Simulation summary

NH3(ads) → NH2(ads) + H(ads) on Ru(0001) at a PF3 precoverage of 2.9 nm⁻², 1.02 nm² cell by harmonic transition-state theory on optB88-vdW//rev-vdW-DF2 (remark: the same calculation in rev-vdW-DF2 missed its lab check on clean surfaces' barriers) → log10 of the forward rate constant in s⁻¹ (200 °C) 0.1, log10 of the forward rate constant in s⁻¹ (300 °C) 2.2, log10 of the forward rate constant in s⁻¹ (400 °C) 3.8, log10 of the backward rate constant in s⁻¹ (300 °C, per site at unit coverages) 2.0
carbon (Fd-3m), Be_C–H_i complex, net spin 1 μB at charge 0 and 0 μB at charge -1 by HISS (remark: such barriers missed their lab check, and real ones can be far lower) → Marcus capture barrier (hole capture at charge -1) 0.24 eV
Al-doped, O-deficient anatase TiO2 (4 Al_Ti + 2 V_O in 16 f.u.), lowest arrangement found, stress-free, space group P-1, the ideal anatase cell's axes a ≤ b by r²SCAN+rVV10 (remark: this method missed its lab check; a lower form of the anatase cell exists) → soft-mode share of the ionic permittivity along c 0.18
NbAs (I41md), free-standing 2.95 nm thick (001) film, 20 atomic layers, unlike faces with the top one Nb-terminated, with 8.3 O atoms/nm² adsorbed in an ordered layer on the top face, 300 K, current along the more conductive in-plane <100> axis by RPBE on rescaled r²SCAN geometries (remark: not checked against measurements) → ballistic conductance per width 6.49 G₀/nm, ballistic conductance per cross-sectional area 0.169 ×10¹⁵ S/m², ratio to the bulk's ballistic conductance per area 3.17, ratio to the bulk's conductivity (at the same constant relaxation time) 2.71, ratio to the clean film's ballistic conductance (along the same crystal direction) 0.900
bare β-Si3N4 (0001) surface, Ti atom (bonded to 4 O, and to N of the surface) of intact adsorbed Ti(OiPr)4, coverage 0.67 per nm² by r²SCAN+rVV10 (remark: the surface is metastable, as it has a lower form) → shortest bond length Ti-O 1.78 Å, longest bond length Ti-O 2.07 Å, bond length Ti-N (to the surface) 1.99 Å, height above the adsorbate-free surface's top heavy atom 1.6 Å
the gas-phase protolysis SiH3N(CH3)2 + CH3C(O)OH → SiH2(N(CH3)2)(OC(CH3)(O)) + H2 by transition-state theory with Eckart tunneling on PBE0-D3(BJ)//ωB97X-D3(BJ) (remark: the same calculation in ωB97M-V missed its lab check on rates) → log10 of the rate constant in cm³ molecule⁻¹ s⁻¹ (100 °C, high-pressure limit) -24.4, log10 of the rate constant in cm³ molecule⁻¹ s⁻¹ (200 °C, high-pressure limit) -22.5, log10 of the rate constant in cm³ molecule⁻¹ s⁻¹ (300 °C, high-pressure limit) -21.3, log10 of the rate constant in cm³ molecule⁻¹ s⁻¹ (400 °C, high-pressure limit) -20.5
Al at the Rh(111)/β-Si3N4(0001) coincidence interface, one solute atom per 1.56 nm², matched at 25:3 surface cells, rotated by 30°, Si3N4 strained by 2% and 2% by r2SCAN meta-GGA (remark: not checked against measurements; an idealized interface, with no sites tried inside the Si3N4; the fracture surfaces are metastable; the host has moments that may be an artifact; includes a transfer of charge that parted faces wouldn't have) → free-surface segregation energy from a substitutional site in bulk Rh (negative if bound) (solute on the Si3N4 fracture surface) 0.52 eV
4H-silicon carbide, Si_C–F_i complex, in its lowest form at each charge by r2SCAN meta-GGA (remark: not checked against measurements) → lowest principal value of the elastic dipole (positive if it expands the crystal) (charge +3, Fermi level at the valence band top) -0.1 eV, middle principal value of the elastic dipole (positive if it expands the crystal) (charge +3, Fermi level at the valence band top) 34.8 eV, highest principal value of the elastic dipole (positive if it expands the crystal) (charge +3, Fermi level at the valence band top) 41.9 eV
bare TiN(100), one impact of a neutral 5 eV H atom, incident along the normal, on a line that passes 1.08 Å from N at the top and 1.12 Å from Ti 0.2 Å below the top, slab at 0 K, depths below the host's highest atom, negative above it by r²SCAN molecular dynamics (remark: one trajectory, not a mean; leaves out the loss to the electrons, which may be larger) → distance from the projectile to its nearest atom (at 0.3 fs) 2.83 Å, distance from the projectile to its nearest atom (at 2.2 fs) 2.26 Å, distance from the projectile to its nearest atom (at 4.1 fs) 1.77 Å, distance from the projectile to its nearest atom (at 6 fs) 1.35 Å, distance from the projectile to its nearest atom (at 8.7 fs) 1.06 Å, distance from the projectile to its nearest atom (at 11.2 fs) 0.92 Å
α-cristobalite SiO2(101) with 4.9 single silanols per nm², band of the bend of CH bonded to two C and Hf (the 5th highest in wavenumber of 5 such; 3 modes per cell) at the reacting site after the step O-Hf(C5H5)(NMe2)(OH)* + H2O → O-Hf(C5H5)(OH)2* + HNMe2 (earlier: HfCp(NMe2)3 binds at O-H and loses NMe2 as HNMe2, then H2O replaces the grafted group's NMe2 with OH, releasing HNMe2), 1.6 nm² cell by r²SCAN+rVV10 (remark: such values missed their lab check in r2SCAN+rVV10; the product may have lower forms) → harmonic wavenumber of the band's lowest mode 810 cm-1, harmonic wavenumber of the band's highest mode 825 cm-1
Si(100)-(2×1), with one F on each dimer atom, N atom (in C2H8NSi; bonded to 2 C and Si) of reacted SiH3(NMe2) (split into C2H8FNSi (with F from the slab, with no bond to the surface) and H (on Si)), coverage 0.85 per nm² by r²SCAN on r²SCAN+rVV10 geometries (remark: other products may be lower) → Bader charge of N (ground state) -1.58 e, Bader charge of N (with the core hole, counting its charge) -1.34 e, adsorbate's gain of Bader electrons with the core hole (which overstates the charge transfer) 0.09
zinc-blende gallium phosphide, Cd_Ga–N_P complex, charge -1, C3v symmetry, local vibrational mode: the highest of 2, 2-fold degenerate by PBEsol at r²SCAN's lattice → harmonic wavenumber (64-site cell, one k-point) 530 cm-1
SiO2/4H-SiC(1-100), O atom (bonded to 1 H at 1.04 Å and 2 Si at 1.74 to 1.79 Å; bonded to the added H; 0.4 Å into the amorphous SiO2 from the interface) at interstitial H (charge +1; 1.3 Å into the amorphous SiO2 from the interface) in a stack by PBEsol ΔSCF on HSE06 geometries (remark: atoms' shifts narrowly missed their lab check; one small model of the interface) → core-level O 1s binding-energy shift (relative to the same atom without the defect) 2.68 eV, initial-state part of the O 1s shift (relative to the same atom without the defect) 2.56 eV, final-state (screening) part of the O 1s shift (relative to the same atom without the defect) 0.12 eV
α-alumina (R-3c), Y_Al–Zn_Al complex, charge +2, spin 3/2, about C1 symmetry, nucleus: O with 4 Al at 1.88 to 2.04 Å, 2.45 Å from the atom with the most spin by r²SCAN on HSE06 geometries (remark: the ground state is unsure; in a test radical the isotropic part was over 25% off the all-electron value) → isotropic ¹⁷O hyperfine coupling a -9.02 MHz, axial ¹⁷O hyperfine coupling b (A∥ = a + 2b) -9.04 MHz
amorphous oxide with a metal composition of In:Ga:Zn = 5:1:6, In atom (neighbours O at 2.13, 2.13, 2.16, 2.19, 2.23 and 2.24 Å; nearest metal Zn at 2.95 Å), defect-free, quenched sample 6 by r2SCAN meta-GGA (remark: not checked against measurements; a learned potential made the glass) → initial-state In 1s binding-energy shift (relative to its element's mean in the defect-free film) -0.39 eV
monoclinic HfO2 (P21/c), In on Hf's site next to interstitial Cu, in its lowest form at each charge by r2SCAN meta-GGA (remark: not checked against measurements) → relaxation volume (charge +1, Fermi level at the valence band top) 9.2 Å³, relaxation volume (charge +1, Fermi level at the conduction band bottom) 10.1 Å³
(100) face of bare copper, ordered monolayer of the alcohol C12H26O (R-OH → RO* + ½ H2, R = dodecyl), 3.94 molecules per nm², 1 per cell by r²SCAN+rVV10 on rev-vdW-DF2 geometries (remark: not checked against measurements) → reaction energy per molecule (from the uncoated surface and the gas, negative if favourable) -1.55 eV, work function of the uncoated surface 4.66 eV
H_i near the interfaces of the HfO2/SiO2/Si(001) stack, 4.8 Å into the amorphous HfO2 from interface 2, the first interface of SiO2 with HfO2, bonded to 1 O at charge +1, bonded to 3 Hf at charge -1 by HSE06 hybrid DFT (remark: one site in one model; one charge is only metastable; the H stays a proton, with its electrons on the stack's own atoms; this method missed its lab check) → transition level above valence band of Si (+1/0) 1.49 eV, transition level below conduction band of Si (+1/0) -0.37 eV, transition level above valence band of amorphous SiO2 (+1/0) 5.04 eV, transition level below conduction band of amorphous SiO2 (+1/0) 2.43 eV, transition level above valence band of amorphous HfO2 (+1/0) 4.72 eV, transition level below conduction band of amorphous HfO2 (+1/0) 0.83 eV
amorphous SiO2 capacitor with Ru(0001) electrodes and 1.1 excess O atoms per nm², O atom (bonded to 1 Si at 1.60 Å and 1 Ti at 1.82 Å with an angle of 155°; bonded to the added Ti; 3.8 Å into the amorphous SiO2 from the electrode's outer plane) at Ti on Si's site (2.6 Å into the amorphous SiO2 from the electrode's outer plane) in a stack by r²SCAN ΔSCF (remark: atoms' shifts narrowly missed their lab check; one small model of the interface; the oxide's binding energies are probably too high) → core-level O 1s binding energy (from the Fermi level, calibrated to one measured line) 530.78 eV
CH2OH adsorbed on Ir(100) by RPBE//rev-vdW-DF2 (remark: the same calculation in rev-vdW-DF2 missed its lab check; some starts fell apart, so it may be short-lived) → formation energy (against CH4(g), H2O(g) and H2(g)) 1.40 eV
amorphous oxide with a metal composition of In:Ga:Zn = 2:1:2, O atom (bonded to 2 In and 1 Ga; 3.30 Å from the defect) at an O vacancy with one H 2.3 Å away (charge -1; as H on metal; the missing O was bonded to 2 In and 1 Zn; the metals nearest to the vacant site are In at 1.6 Å, In at 1.8 Å, Zn at 2.3 Å, Zn at 2.8 Å and Zn at 3.3 Å) by r2SCAN meta-GGA (remark: not checked against measurements; a learned potential made the glass; metals trap two of the electrons, and in HSE06 such forms are almost never as stable as charge +1; without the cell's charged background, about 0.2 eV higher per unit of positive charge; with the core hole its sign may differ) → initial-state O 1s binding-energy shift (relative to its element's mean in the defect-free film) 0.13 eV, initial-state O 1s binding-energy shift (relative to the same atom without the defect) -0.28 eV
gaseous FeC18F6H25O5, the monomer of Fe2(ptac)4(OEt)2, from the crystal with space group P-1, 1 formula unit per primitive cell by rev-vdW-DF2 → dipole moment 1.20 D
nickel monosilicide (Pnma), C trapped at a vacancy of Ni by r²SCAN+rVV10 on rescaled r²SCAN geometries (remark: not checked against measurements) → log10 of the vacancies per host atom needed to trap half of the C (100 °C) -25.7, log10 of the vacancies per host atom needed to trap half of the C (400 °C) -14.2, log10 of the vacancies per host atom needed to trap half of the C (800 °C) -8.9
a Ge vacancy near the interface of SiO2 on Si0.5Ge0.5(001) strained to Si, 2.0 Å into the Si0.5Ge0.5 from interface 2, at a site bonded to 1 Ge + 3 Si by HSE06 hybrid DFT (remark: one site in one model; one charge is only metastable; the defect moves or rebonds away from this site; includes a wider rearrangement of the stack; not converged with the cell's size; this method missed its lab check) → transition level above valence band of Si0.5Ge0.5 (+2/0) -0.80 eV, transition level below conduction band of Si0.5Ge0.5 (+2/0) 1.54 eV, transition level above valence band of amorphous SiO2 (+2/0) 3.88 eV, transition level below conduction band of amorphous SiO2 (+2/0) 3.59 eV, transition level above valence band of Si0.5Ge0.5 (+1/0) -1.00 eV, transition level below conduction band of Si0.5Ge0.5 (+1/0) 1.74 eV
2H-molybdenum disulfide, Ti_Mo–H_i complex, 2H polytype, at the measured lattice, charge -1 by r2SCAN meta-GGA (remark: such values missed their lab check, which had only other elements) → initial-state S 2p binding-energy shift from the perfect crystal (one atom 0.8 Å from the defect's centre) 0.61 eV, initial-state S 2p binding-energy shift from the perfect crystal (mean over 2 atoms 2.5 Å from the defect's centre) -0.94 eV, initial-state S 2p binding-energy shift from the perfect crystal (one atom 3.0 Å from the defect's centre) -0.86 eV, initial-state S 2p binding-energy shift from the perfect crystal (one atom 3.4 Å from the defect's centre) -0.10 eV, initial-state Mo 3d binding-energy shift from the perfect crystal (mean over 2 atoms 3.6 Å from the defect's centre) -0.59 eV, initial-state S 2p binding-energy shift from the perfect crystal (mean over 2 atoms 3.9 Å from the defect's centre, the lower in value of 2 sorts there) -0.96 eV
reaction Ni(tmeda)Cl2* → Ni(CH3N(CH3)CH2CHN(CH3)CH3)Cl2* + H* on Al-terminated NiAl(100), tmeda: tetramethylethylenediamine by RPBE//rev-vdW-DF2 (remark: may be bound too weakly, as this method favours another spin; the barrier may be far too high, as the path may not begin at the reactant's lowest pose; it probably has a faster way to split) → activation barrier from the adsorbed reactant 1.21 eV, energy of the transition state relative to the gas-phase reactant -2.09 eV
glassy ZnSnO3, reaction Zn-O + H2O → Zn-OH + H-O of one molecule with one Zn-O bond, at one 2 Å bond picked for a low transition state, with the attacked Zn bonded to 4 O, and the leaving O to 2 Zn and 1 Sn at angles of 97° and 125° to the bond by PBE0-D3(BJ) on r²SCAN+rVV10 geometries (remark: barely checked against measurements; a learned potential made the glass; other bonds change too; probably about 0.2 eV too low, to judge by coupled cluster on molecules; the search is unsure in glasses with a metal; includes a lasting rearrangement of the glass) → transition-state energy (relative to the free gas and the empty glass) 0.24 eV
sub-stoichiometric tetragonal HfO2 (P42/nmc) with 3.12% uncompensated vacancies on O sites, clamped to the polar phase's (111) plane at +2% biaxial strain, in its own lowest orientation, Hf32O62 cell by r²SCAN+rVV10 (remark: the tetragonal cell is distorted, and is tetragonal only on average) → mean Bader charge of Hf 2.65 e
bixbyite yttrium oxide, Zr_Y–O_i complex, charge -2, C1 symmetry, local vibrational mode: the highest of 2, mainly a stretch of Zr-O by r2SCAN meta-GGA → share of the mode's kinetic energy (on the defect's O) 0.35, share of the mode's kinetic energy (on an O 2.54 Å from the defect's O) 0.23, share of the mode's kinetic energy (on an O 2.58 Å from the defect's O) 0.19, share of the mode's kinetic energy (on an O 2.51 Å from the defect's O) 0.06, angle of the motion from a ⟨111⟩ direction (for the defect's O) 9 degrees
gaseous SnCl2(CO), name: carbonyldichlorotin by binary-encounter-Bethe (BEB) theory on G0W0 levels//ωB97X-D3(BJ) (remark: this method missed its lab check) → peak total electron-impact ionization cross section 14.1 Å²
amorphous oxide with a metal composition of In:Ga:Zn = 1:1:4, In atom (with a share of the trapped electrons; neighbours O at 2.14, 2.22, 2.23 and 2.26 Å; nearest metal Zn at 2.63 Å; 4.28 Å from the defect) at interstitial H (charge -1; as a hydroxyl; nearest metals Zn at 2.3 Å, Zn at 2.7 Å, Zn at 2.7 Å, Ga at 2.8 Å and In at 2.8 Å) by HSE06 ΔSCF on r²SCAN geometries (remark: not checked against measurements; a learned potential made the glass; metals trap two of the electrons, and in HSE06 such forms are almost never as stable as charge +1; includes a lasting rearrangement of the glass; without the cell's charged background, about 0.2 eV higher per unit of positive charge) → core-level In 3d binding-energy shift (relative to its element's mean in the defect-free film) -0.41 eV
HfSiO4 (I41/amd), B on Si's site next to Ti on Hf's site, charge 0, spin 1/2, about Cs symmetry, nucleus: Si with 4 O at 1.61 to 1.63 Å, 3.87 Å from the atom with the most spin by HSE06 hybrid DFT (remark: a lower, rearranged state exists; the isotropic part lacks core polarization) → principal ²⁹Si hyperfine value (smallest in size) 0.96 MHz, principal ²⁹Si hyperfine value (middle in size) 1.60 MHz, principal ²⁹Si hyperfine value (largest in size) 1.75 MHz